Task: estimate the harmonic transition-state theory on r²SCAN+rVV10//rev-vdW-DF2 result for H2O2* → OOH* + H* on Ir(111) already carrying 2.9 × 10¹⁴ CH2CHCH2/cm² (surface cell area 1.03 nm²) (remark: the same calculation in rev-vdW-DF2 missed its lab check on clean surfaces' barriers; an adsorbed state may be short-lived).
Answer: common logarithm of the rate constant of the back reaction in s⁻¹ per site, at 300 °C and unit coverages 6.3